DFT results

Q: What does PBEsol ΔSCF on r²SCAN+rVV10 geometries give for a Cl atom (in Cl3OW; bonded to W) of reacted WOCl4 (split into Cl3OW (on Ni and Si) and Cl (on Si)) on clean (010) face of orthorhombic NiSi (Pnma, shortest axis b) (coverage 0.89 per nm²) (remark: its lab check passed, but had no case like this; the thin slab distorts; the surface is metastable, as it has a lower form; other products may be lower)?
A: The BE(Cl 2p3/2) relative to the Fermi edge with single-line experimental calibration is 198.53 eV.

Q: What does RPBE ΔSCF on r²SCAN+rVV10 geometries give for a Cl atom (in C3H7Cl2Si; bonded to Si; one of 2 alike) of reacted Si(nPr)Cl3 (split into C3H7Cl2Si (on O) and Cl (on Mo)) on Mo(110), with half a layer of O in threefold hollows (2×1) (coverage 0.89 per nm²) (remark: its lab check passed, but had no case like this; other products may be lower)?
A: The BE(Cl 2p3/2) relative to the Fermi edge with single-line experimental calibration is 200.10 eV.

Task: estimate the PBEsol ΔSCF on r²SCAN+rVV10 geometries result for a Cl atom (no bond to the surface; accepting 3 H bonds from O) of reacted HCl (split into Cl (with no bond to the surface) and H (on O)) on hydroxylated α-Al2O3(0001), with 15.3 bridging OH per nm² (coverage 0.73 per nm²) (remark: its lab check passed, but had no case like this; other products may be lower).
Answer: Cl 2p3/2 core-electron binding energy (CEBE) from the adsorbate-free substrate's vacuum level on a scale anchored to one measured line 201.95 eV

Q: What does PBEsol ΔSCF on r²SCAN+rVV10 geometries give for a Cl atom (in Cl4Si2; bonded to Si, and to Ru of the surface; Cl-Si 2.13 Å, Cl-surface Ru 2.55 Å) of reacted Si2Cl6 (split into Cl4Si2 (on O and Ru) and 2 × Cl (on Ru)) on Ru(0001)-(2×2) with 0.25 ML of O in hcp sites (coverage 0.99 per nm²) (remark: its lab check passed, but had no case like this; other products may be lower)?
A: The BE(Cl 2p3/2) relative to the Fermi edge with single-line experimental calibration is 199.50 eV.

Q: What does HSE06 ΔSCF on r²SCAN+rVV10 geometries give for a Cl atom (bonded to Ta, and to Hf of the surface; Cl-Ta 2.53 Å, Cl-surface Hf 2.89 Å) of intact adsorbed TaCl5 on hydroxylated monoclinic HfO2 (-111) facet with 2.3 terminal OH and 2.3 μ-OH groups per nm² (coverage 0.76 per nm²) (remark: its lab check passed, but had no case like this; a bond of the surface opens)?
A: The Cl 2p3/2 core-electron binding energy (CEBE) from the adsorbate-free substrate's vacuum level on a scale anchored to one measured line is 203.82 eV.

Q: What does PBEsol ΔSCF on r²SCAN+rVV10 geometries give for a Cl atom (bonded to Al; one of 5 alike) of intact adsorbed Al2Cl6 on α-cristobalite SiO2(101) with 4.9 single silanols per nm² (coverage 0.61 per nm²) (remark: its lab check passed, but had no case like this; partly dissociated, with a bond stretched by over 18%; at best metastable, as a reacted form is lower)?
A: The Cl 2p3/2 core-electron binding energy (CEBE) from the adsorbate-free substrate's vacuum level on a scale anchored to one measured line is 205.20 eV.

Task: estimate the HSE06 ΔSCF on r²SCAN+rVV10 geometries result for a Cl atom (bonded to Hf, and to Si of the surface; one of 3 alike) of intact adsorbed HfCl4 on clean β-Si3N4(0001) surface (coverage 0.67 per nm²) (remark: its lab check passed, but had no case like this; the surface is metastable, as it has a lower form; partly dissociated, with a bond stretched by over 18%).
Answer: Cl 2p3/2 core-electron binding energy (CEBE) from the adsorbate-free substrate's vacuum level on a scale anchored to one measured line 205.32 eV

Task: estimate the r²SCAN ΔSCF on r²SCAN+rVV10 geometries result for a surface Cl atom (bonded to Si, and to Al of the adsorbate; 0.1 Å below the adsorbate-free surface's top heavy atom) beside intact adsorbed AlCl3 on Cl–Si(100)(2×1) with one Si–Cl bond per dimer atom (coverage 0.85 per nm²) (remark: its lab check passed, but had no case like this).
Answer: Cl 2p3/2 core-electron binding energy (CEBE) from the adsorbate-free substrate's vacuum level on a scale anchored to one measured line 205.15 eV